DFT (r2SCAN) run on PbSbAsO6 [P312] (remark: doubtful: it includes the strain energy of another functional's geometry) finished: enthalpy of mixing ΔH_mix from the P-31m end members PbSb2O6 and PbAs2O6 = 14.15 meV/atom